Ti3GeAs4O2 (#1) by DFT (PBE) → mean Ti NN distance 1.805 Å